PBEsol gives a neutral silver-on-tin antisite defect (AgSn) (site 2 of 2) in monoclinic AgSn2Sb3 (Cc, no. 9) (36-atom cell) an average outward displacement of the defect's nearest neighbors of -0.159 Å and a maximum host-atom displacement Δr_max of 0.223 Å.
HSE06 predicts that a neutral vacant oxygen site (VO) (next to 1 Ge, 1 Hf and 1 Si) in orthorhombic HfGeSi2O8 (Immm, no. 71) (36-atom cell) has an average outward displacement of the defect's nearest neighbors of -0.107 Å and a maximum host-atom displacement Δr_max of 0.267 Å.
r²SCAN predicts that a neutral Sb vacancy (next to 2 Al and 2 Ga) in Ga4Al3Sb7 (R3) (28-atom cell) has an average outward displacement of the defect's nearest neighbors of -0.272 Å and a maximum host-atom displacement Δr_max of 0.712 Å.
rVV10 gives a neutral phosphorus-on-mercury antisite defect (PHg) in trigonal HgP2 (P-3m1, no. 164) (27-atom cell) an average outward displacement of the defect's nearest neighbors of 0.003 Å and a maximum host-atom displacement Δr_max of 0.571 Å.
r²SCAN predicts that a neutral rhodium-on-silicon antisite defect (RhSi) in orthorhombic YRh2NiSi2 (Imma, no. 74) (36-atom cell) has an average outward displacement of the defect's nearest neighbors of 0.153 Å and a maximum host-atom displacement Δr_max of 0.396 Å.
r²SCAN+rVV10 predicts that a neutral vacant sulfur site (VS) (next to 4 Pb and 2 Sn) in monoclinic PbCdSn2S4 (Pm, no. 6) (32-atom cell) has an average outward displacement of the defect's nearest neighbors of -0.099 Å and a maximum host-atom displacement Δr_max of 0.361 Å.
r²SCAN predicts that a neutral vacant nitrogen site (VN) (site 1 of 4) in orthorhombic ordered Sc0.75In0.25N (Cmmm, no. 65) (32-atom cell) has an average outward displacement of the defect's nearest neighbors of 0.052 Å and a maximum host-atom displacement Δr_max of 0.142 Å.
r²SCAN predicts that a neutral vacant calcium site (VCa) in tetragonal Ca2ZnGa7 (P-4m2, no. 115) (30-atom cell) has an average outward displacement of the defect's nearest neighbors of -0.024 Å and a maximum host-atom displacement Δr_max of 0.046 Å.
r²SCAN predicts that a neutral O vacancy (3-fold site) in LaYO3 (P3m1) (30-atom cell) has an average outward displacement of the defect's nearest neighbors of 0.073 Å and a maximum host-atom displacement Δr_max of 0.479 Å.
r²SCAN predicts that a neutral vacant cobalt site (VCo) (site 1 of 2) in rhombohedral Hf4IrCo3 (R-3m, no. 166) (32-atom cell) has an average outward displacement of the defect's nearest neighbors of -0.049 Å and a maximum host-atom displacement Δr_max of 0.061 Å.
r²SCAN predicts that a neutral iridium-on-tungsten antisite defect (IrW) in tetragonal W2IrCo (P4/mmm, no. 123) (32-atom cell) has an average outward displacement of the defect's nearest neighbors of -0.017 Å and a maximum host-atom displacement Δr_max of 0.040 Å.
r²SCAN predicts that a neutral Rh vacancy (site 2 of 2) in TaRu2RhAl2 (P4mm) (48-atom cell) has an average outward displacement of the defect's nearest neighbors of -0.053 Å and a maximum host-atom displacement Δr_max of 0.131 Å.